First-principles data

## zinc-blende aluminum arsenide (No. 216)
HSE06 results
compression modulus: 76 GPa
experiment: bulk modulus 77 GPa (zincblende)